Computed values

Calculations on C2I4S2 (P21/c) with rVV10 yield an average distance from the I site to its first coordination shell of 2.259 Å.